First-principles data

## rock-salt hafnium nitride
WC results
mean density of states in a window of roughly ±0.2 eV centred on EF: 0.295 states/eV per atom
average vF: 11.23 10⁵ m/s

## Ta3Ru2Al (P4/mmm)
PBEsol results
mean density of states in a window of roughly ±0.2 eV centred on EF: 0.692 states/eV per atom
Hill-averaged shear modulus GH: 85.74 GPa
E_Hill: 225.4 GPa
elastic stiffness c11: 403.2 GPa
elastic stiffness c12: 104.4 GPa
elastic stiffness c13: 141.7 GPa

## diamond-cubic germanium
PW91 results
remark: doubtful
mean density of states in a window of roughly ±0.2 eV centred on EF: 0.028 states/eV per atom

## AgBaAs (#187)
WC results
mean density of states in a window of roughly ±0.2 eV centred on EF: 0.114 states/eV per atom

## B2 cobalt aluminide (#221)
PBEsol results
mean density of states in a window of roughly ±0.2 eV centred on EF: 0.413 states/eV per atom
average vF: 3.267 10⁵ m/s
Hill-averaged shear modulus GH: 118.9 GPa
E_Hill: 296.2 GPa
elastic stiffness c11: 303.3 GPa
elastic stiffness c12: 139.7 GPa
lab value: Young's modulus = 294 GPa (B2)

## CsCl-type YRh
LDA results
mean density of states in a window of roughly ±0.2 eV centred on EF: 0.518 states/eV per atom
average vF: 4.891 10⁵ m/s
ρ0λ averaged over transport directions: 14.16 10⁻¹⁶ Ω m²

## Ti2NbCN2 (#156), using the Hf2NbCN2 cell parameters
PBE results
mean density of states in a window of roughly ±0.2 eV centred on EF: 0.458 states/eV per atom

## NbHfCN (#123)
r²SCAN results
mean density of states in a window of roughly ±0.2 eV centred on EF: 0.352 states/eV per atom
average vF: 8.002 10⁵ m/s
Hill-averaged shear modulus GH: 188.0 GPa
E_Hill: 464.2 GPa
elastic stiffness c11: 558.0 GPa
elastic stiffness c12: 214.2 GPa

## PtRu3 (Pmmm), on the lattice of PtCu3
WC results
mean density of states in a window of roughly ±0.2 eV centred on EF: 0.882 states/eV per atom
average vF: 5.431 10⁵ m/s

## tin monosulfide (#131)
SCAN results
mean density of states in a window of roughly ±0.2 eV centred on EF: 0.507 states/eV per atom
average vF: 4.627 10⁵ m/s

## HfTaCu2 (#187)
LDA (VWN) results
mean density of states in a window of roughly ±0.2 eV centred on EF: 0.822 states/eV per atom
average vF: 2.886 10⁵ m/s

## hcp rhenium (#194), (0001)-plane biaxial strain: +2.4%, cell clamped out of plane
PBEsol results
mean density of states in a window of roughly ±0.2 eV centred on EF: 0.890 states/eV per atom
orientationally averaged unscreened plasma frequency: 7.198 eV
bare in-plane plasma frequency ωp,ab: 6.632 eV
c-axis Drude plasma frequency: 8.212 eV
ρ0λ averaged over transport directions: 5.976 10⁻¹⁶ Ω m²
ρ0λ within the basal plane: 6.920 10⁻¹⁶ Ω m²